Crystal & Space group & Functional & Remark & Result \\
\hline
Cs$_2$La$_4$Cu$_4$S$_9$ & No. 12 & hybrid DFT (HSE06) & - & calculated minimum vertical gap between the valence and conduction bands 1.51 eV; calculated fundamental gap including spin–orbit effects 1.37 eV \\
AsTeAt & P3m1 & hybrid DFT (HSE06) & - & calculated minimum vertical gap between the valence and conduction bands 1.32 eV; calculated fundamental gap including spin–orbit effects 0.51 eV; calculated smallest same-k valence-to-conduction gap with SOC 0.70 eV \\
C$_6$H$_7$ClO$_4$S & No. 19 & hybrid DFT (HSE06) & - & calculated minimum vertical gap between the valence and conduction bands 5.52 eV; calculated fundamental gap including spin–orbit effects 5.45 eV \\
NaAs & No. 14 & DFT (r2SCAN) & - & calculated minimum vertical gap between the valence and conduction bands 0.94 eV \\
NaAs2S3 & Cm & hybrid DFT (HSE06) & - & calculated minimum vertical gap between the valence and conduction bands 2.61 eV; calculated fundamental gap including spin–orbit effects 2.52 eV \\
ZnIn$_2$SnF$_6$ & No. 148 & hybrid DFT (HSE06) & - & calculated minimum vertical gap between the valence and conduction bands 2.91 eV; calculated fundamental gap including spin–orbit effects 2.64 eV; calculated smallest same-k valence-to-conduction gap with SOC 2.89 eV \\
NaMoF$_6$ & No. 12 & hybrid DFT (HSE06) & - & calculated minimum vertical gap between the valence and conduction bands 2.24 eV \\
Rb$_2$Zn$_5$As$_4$ & No. 63 & hybrid DFT (HSE06) & - & calculated minimum vertical gap between the valence and conduction bands 1.34 eV; calculated fundamental gap including spin–orbit effects 0.93 eV \\
C34H28Cl4Cu2N2O8 & P-1 & r2SCAN+rVV10 & - & calculated minimum vertical gap between the valence and conduction bands 1.39 eV \\
RhPoCl & No. 12 & hybrid DFT (HSE06) & - & calculated minimum vertical gap between the valence and conduction bands 1.65 eV; calculated fundamental gap including spin–orbit effects 1.32 eV; calculated smallest same-k valence-to-conduction gap with SOC 1.51 eV \\
Cd$_4$Al$_6$O$_{12}$Se & No. 217 & hybrid DFT (HSE06) & - & calculated minimum vertical gap between the valence and conduction bands 4.11 eV; calculated fundamental gap including spin–orbit effects 4.04 eV \\
Sr$_3$CaIr$_2$O$_9$ & No. 14 & hybrid DFT (HSE06) & - & calculated minimum vertical gap between the valence and conduction bands 0.76 eV \\
Cu2HgI2Cl2 & P2 & hybrid DFT (HSE06) & - & calculated minimum vertical gap between the valence and conduction bands 1.50 eV; calculated fundamental gap including spin–orbit effects 1.40 eV; calculated smallest same-k valence-to-conduction gap with SOC 1.40 eV \\
C6H7NS & Pc & hybrid DFT (HSE06) & - & calculated minimum vertical gap between the valence and conduction bands 3.68 eV; calculated fundamental gap including spin–orbit effects 3.67 eV \\
Mg$_2$Al$_2$Se$_5$ & No. 164 & GW (G0W0@r2SCAN) & - & calculated minimum vertical gap between the valence and conduction bands 2.89 eV; renormalisation factor Z at the valence-band maximum 0.79; Z$_{CBM}$ 0.81; calculated fundamental gap including spin–orbit effects 2.76 eV; calculated smallest same-k valence-to-conduction gap with SOC 2.76 eV \\
Na$_6$O(SeO$_4$)$_2$ & No. 225 & hybrid DFT (HSE06) & - & calculated minimum vertical gap between the valence and conduction bands 3.31 eV; calculated fundamental gap including spin–orbit effects 3.30 eV \\
CrMoO4 & C2/c & hybrid DFT (HSE06) & - & calculated minimum vertical gap between the valence and conduction bands 2.17 eV \\
SrZnCr(PO4)2 & P-1 & hybrid DFT (HSE06) & - & calculated minimum vertical gap between the valence and conduction bands 3.69 eV \\
C$_7$H$_8$O$_9$PbS & No. 2 & hybrid DFT (HSE06) & - & calculated minimum vertical gap between the valence and conduction bands 4.34 eV; calculated fundamental gap including spin–orbit effects 4.26 eV; calculated smallest same-k valence-to-conduction gap with SOC 4.28 eV \\
Na$_2$UHfN$_4$ & No. 10 & hybrid DFT (HSE06) & - & calculated minimum vertical gap between the valence and conduction bands 2.37 eV; calculated fundamental gap including spin–orbit effects 2.05 eV; calculated smallest same-k valence-to-conduction gap with SOC 2.28 eV \\
Rb$_3$CmAt$_6$ & No. 5 & r2SCAN+rVV10 & - & calculated minimum vertical gap between the valence and conduction bands 2.73 eV; calculated fundamental gap including spin–orbit effects 1.72 eV \\
ZnMoF$_6$ & No. 12 & hybrid DFT (HSE06) & - & calculated minimum vertical gap between the valence and conduction bands 2.25 eV \\
Na3In3SnO8 & R-3m & hybrid DFT (HSE06) & - & calculated minimum vertical gap between the valence and conduction bands 3.80 eV; calculated fundamental gap including spin–orbit effects 3.80 eV; calculated smallest same-k valence-to-conduction gap with SOC 3.80 eV \\
KAc2TaO6 & C2/m & DFT (r2SCAN) & - & calculated minimum vertical gap between the valence and conduction bands 4.24 eV; calculated fundamental gap including spin–orbit effects 4.21 eV \\
C16H20AuN4NaO4S6 & P-1 & hybrid DFT (HSE06) & - & calculated minimum vertical gap between the valence and conduction bands 2.17 eV; calculated fundamental gap including spin–orbit effects 2.16 eV; calculated smallest same-k valence-to-conduction gap with SOC 2.16 eV \\
(NH4)2C4N12 & C2/m & r2SCAN+rVV10 & - & calculated minimum vertical gap between the valence and conduction bands 1.86 eV \\
KAgMnBr$_6$ & No. 149 & r2SCAN+U+rVV10 & - & calculated minimum vertical gap between the valence and conduction bands 0.21 eV \\
K$_2$Tl$_2$SnBr$_6$ & No. 12 & r2SCAN+rVV10 & - & calculated minimum vertical gap between the valence and conduction bands 2.78 eV; calculated fundamental gap including spin–orbit effects 2.47 eV \\
Sn$_2$VF$_6$ & No. 15 & hybrid DFT (HSE06) & - & calculated minimum vertical gap between the valence and conduction bands 2.64 eV; calculated fundamental gap including spin–orbit effects 2.57 eV \\
NH4Sm(C2O4)(SO4)·H2O & P21/c & hybrid DFT (HSE06) & 4f levels left out & calculated minimum vertical gap between the valence and conduction bands 5.24 eV \\
GaTeI$_7$ & No. 7 & hybrid DFT (HSE06) & - & calculated minimum vertical gap between the valence and conduction bands 2.56 eV; calculated fundamental gap including spin–orbit effects 2.18 eV; calculated smallest same-k valence-to-conduction gap with SOC 2.31 eV \\
Pb(SeO3)2 & P21/c & hybrid DFT (HSE06) & - & calculated minimum vertical gap between the valence and conduction bands 3.01 eV; calculated fundamental gap including spin–orbit effects 2.71 eV; calculated smallest same-k valence-to-conduction gap with SOC 3.04 eV \\